[r2SCAN meta-GGA] ScLuSi2O7 (space group C2, #5), neutral O vacancy (site 1 of 4), 33-atom cell, from the pure elements: formation energy = 6.39 eV
[HSE06 hybrid DFT] GeO2, film, in (101) orientation,, about 7 Å thick, with S for the outermost O: ionization energy = 6.90 eV
[PW91] (100)-oriented Pb3Se2Te surface (space group Immm, #71), 6.7 Å film (remark: doubtful: it includes the strain energy of another functional's geometry): surface energy = 0.52 J/m2
[AM05] (001)-oriented B27 TiSi surface, 5.0 Å film: work function = 4.04 eV
[GGA-PBE] B2 CoAl (space group Pm-3m), neutral Al-on-Co antisite, 32-atom cell (remark: doubtful: the average over energy may be far from the value at the Fermi level itself, and can even change the other way): density of states within about 0.4 eV of the Fermi level = 0.495 states/eV per atom
[RPBE] WGeSi (space group Cmcm, #63) (remark: doubtful: it includes the strain energy of another functional's geometry): formation energy = -0.07 eV/atom
[GGA-PBE] lutetium tantalum oxide LuTaO4 (space group I41/amd, #141): elastic constant C44 = 16.97 GPa, highest zone-centre vibration of the computed cell = 909.2 cm⁻¹, Poisson's ratio (Hill average) = 0.378, longitudinal speed of sound in a polycrystal = 4.743 km/s, transverse speed of sound in a polycrystal = 2.098 km/s, elastic Debye temperature = 290.3 K
[r2SCAN meta-GGA] Sc2O2Se (space group I4/mmm): highest zone-centre vibration of the computed cell = 689.0 cm⁻¹
[GGA-PBEsol] (101)-oriented Bi2O2Se surface (space group I4/mmm, #139), 7.4 Å film: surface energy = 0.48 J/m2
[GGA-PBE] (100)-oriented Ti4CS surface (space group I-4m2, #119), 4.5 Å film: mean distance to the nearest neighbour = 2.156 Å, distance between the film's outermost nuclei = 3.514 Å, shortest distance between two atoms = 2.055 Å
[GGA-PBE] Ir2Si3 (space group P-3m1), Ge substituting for Si (6-fold site), 1 in 18: lattice constant a = 4.070 Å, lattice constant c = 5.212 Å, mean distance from the doped site to its 6 nearest neighbours = 2.575 Å, change in volume per atom = 0.800 %
[PET-OMat-S (machine-learned potential)] rubidium palladium telluride Rb2PdTe2 (space group Immm, #71), (100) facet, 8.0 Å film: surface energy = 0.45 J/m2